Compound  Space group  Functional  Result
Au6Pd5Mg  Cmmm, orthorhombic  DFT-r2SCAN  states at the Fermi level per eV per atom of its element (Pd 4d) 0.41; states at the Fermi level per eV per atom of its element (Au 5d) 0.11
SnZnRh2  Fm-3m, cubic  DFT-r2SCAN  states at the Fermi level per eV per atom of its element (Rh 4d) 0.74; states at the Fermi level per eV per atom of its element (Zn 3d) 0.005; states at the Fermi level per eV per atom of its element (Sn 5s) 0.022; states at the Fermi level per eV per atom of its element (Sn 5p) 0.39
Sr2PdPt4Sb3  P-4m2  DFT-r2SCAN  states at the Fermi level per eV per atom of its element (Sr 4d) 0.34; states at the Fermi level per eV per atom of its element (Pd 4d) 0.66; states at the Fermi level per eV per atom of its element (Pt 5d) 0.38; states at the Fermi level per eV per atom of its element (Sb 5s) 0.043; states at the Fermi level per eV per atom of its element (Sb 5p) 0.48
Np3Hg2CsCl12  C2/m, monoclinic  r²SCAN+U  states at the Fermi level per eV per atom of its element (Hg 5d) 0.002; states at the Fermi level per eV per atom of its element (Np 6d) 0.002; states at the Fermi level per eV per atom of its element (Np 5f) 0.50; states at the Fermi level per eV per atom of its element (Cl 3p) 0.030
In2Ta3TiC2  P3m1, trigonal  DFT-r2SCAN  states at the Fermi level per eV per atom of its element (Ti 3d) 0.64; states at the Fermi level per eV per atom of its element (Ta 5d) 0.61; states at the Fermi level per eV per atom of its element (In 5s) 0.007; states at the Fermi level per eV per atom of its element (In 5p) 0.13; states at the Fermi level per eV per atom of its element (C 2p) 0.056
Ga3Pt4Sc2  C2/m, monoclinic  DFT-r2SCAN  states at the Fermi level per eV per atom of its element (Sc 3d) 0.34; states at the Fermi level per eV per atom of its element (Pt 5d) 0.13; states at the Fermi level per eV per atom of its element (Ga 4s) 0.037; states at the Fermi level per eV per atom of its element (Ga 4p) 0.23
Pa4H15  I-43d  DFT-r2SCAN  states at the Fermi level per eV per atom of its element (Pa 6d) 0.14; states at the Fermi level per eV per atom of its element (Pa 5f) 1.14; states at the Fermi level per eV per atom of its element (H 1s) 0.003
PtYbP  P-6m2, hexagonal  DFT-r2SCAN  states at the Fermi level per eV per atom of its element (Yb 5d) 0.25; states at the Fermi level per eV per atom of its element (Yb 4f) 3.11; states at the Fermi level per eV per atom of its element (Pt 5d) 0.24; states at the Fermi level per eV per atom of its element (P 3p) 0.29